DFT results

Q: What does HSE06 give for a neutral Rh vacancy (11-fold site) in SrRh6SbAs3 (space group P-6m2) (33-atom cell)?
A: The density of states within about 0.4 eV of the Fermi level is 0.360 states/eV per atom.

Task: estimate the r2SCAN+rVV10 result for MnPd₅S (space group P4/mmm).
Answer: density of states within about 0.4 eV of the Fermi level 0.388 states/eV per atom, spin polarisation near the Fermi level 11.82 % and largest spin moment on one atom 4.389 μB

Task: estimate the r2SCAN+D3(BJ)-ATM result for Cl replacing Se in Zr₂Se (space group P6₃/mmc) (1/8 substitution).
Answer: density of states within about 0.4 eV of the Fermi level 0.639 states/eV per atom

Task: estimate the r2SCAN result for Ru₂Co₂Cu₄Al₇Cd (space group I4mm) (distant dopant pair).
Answer: density of states within about 0.4 eV of the Fermi level 0.297 states/eV per atom

Q: What does HSE06 give for TiCu₅Ag₃ (space group Imm2)?
A: The density of states within about 0.4 eV of the Fermi level is 0.503 states/eV per atom.

Task: estimate the PBEsol+SOC result for HfTaSi₂C₄ (space group P3m1).
Answer: density of states within about 0.4 eV of the Fermi level 0.253 states/eV per atom

Q: What does HSE06 give for a neutral Rh-on-Pd antisite defect in RuRh₅Pd₂ (space group I4/mmm) (cell size N_atoms = 32)?
A: The density of states within about 0.4 eV of the Fermi level is 0.944 states/eV per atom.

Q: What does r2SCAN-L give for MnFeAu₈Zn₆ (space group I4/mmm)?
A: The density of states within about 0.4 eV of the Fermi level is 0.358 states/eV per atom, the spin polarisation near the Fermi level is -25.24 % and the largest spin moment on one atom is 4.052 μB.

Q: What does r2SCAN give for a neutral Zn interstitial in LaZnHfAs3 (space group P21/m) (24-atom cell)?
A: The density of states within about 0.4 eV of the Fermi level is 0.218 states/eV per atom.

Q: What does r2SCAN give for Ta2Mn3Ni (space group R-3m)?
A: The density of states within about 0.4 eV of the Fermi level is 0.861 states/eV per atom.

Q: What does r2SCAN+SOC give for a neutral Al vacancy in HfTi₄Al₂C₃ (space group R3̄m) (cell size N_atoms = 40)?
A: The density of states within about 0.4 eV of the Fermi level is 0.383 states/eV per atom.

Task: estimate the PBEsol result for TiMo₃C₂N₂ (space group P3m1).
Answer: density of states within about 0.4 eV of the Fermi level 0.430 states/eV per atom, spin polarisation near the Fermi level -2.05 % and largest spin moment on one atom 0.240 μB

Q: What does HISS give for V4Mo5 (space group C2/m)?
A: The density of states within about 0.4 eV of the Fermi level is 0.572 states/eV per atom.

Task: estimate the PBEsol result for TaPd₂Au (space group Fmmm).
Answer: density of states within about 0.4 eV of the Fermi level 0.565 states/eV per atom, shear modulus (Hill average) 84.92 GPa, Young's modulus (Hill average) 227.1 GPa, Poisson's ratio (Hill average) 0.337, longitudinal speed of sound in a polycrystal 4.673 km/s and transverse speed of sound in a polycrystal 2.318 km/s

Task: estimate the r2SCAN result for Ge replacing Sb in Sr₂Rh₅Sb₄ (space group Fmmm) (1/12 substitution) (remark: doubtful: a reported test of magnetic order or of stability may not show what is said of it).
Answer: density of states within about 0.4 eV of the Fermi level 0.489 states/eV per atom

Q: What does HSE06 give for Si replacing C in Y₆C₂PS₃ (space group C2/m) (1/6 substitution)?
A: The density of states within about 0.4 eV of the Fermi level is 0.145 states/eV per atom.